When hexagonal wurtzite Al0.67Sc0.33N having Be on 6.25% of its cation sites and compensating vacancies on 2.08% of its N sites (stress-free, one quasi-random Al29Sc16Be3N47 cell, lowest unconstrained path found for polarization reversal in 48 formula units) is calculated with PBEsol (remark: not checked against measurements), the polarization reversal barrier is 49.4 meV per formula unit. When wurtzite AlN with Dy on 4.17% of the cation sites (stress-free, one quasi-random Al46Dy2N48 cell, lowest unconstrained path found for polarization reversal in 48 formula units) is calculated with PBEsol (remark: not checked against measurements), the polarization reversal barrier is 82.4 meV per formula unit.